Computed values

Calculations on a surface Al atom (bonded to F and 3 N; 1.7 Å below the adsorbate-free surface's top heavy atom; one of 3 alike) beside intact adsorbed AlMe3 on AlN(0001) slab with three F adatoms per four first-layer Al atoms (coverage 1.00 per nm²) with r2SCAN+rVV10 (remark: the slab has an unscreened polarization field; a bond of the surface opens) yield a bond length d(Al-F) of 1.66 Å, a minimum bond distance r_min(Al–N) of 1.89 Å and a largest bonded Al–N distance of 1.90 Å.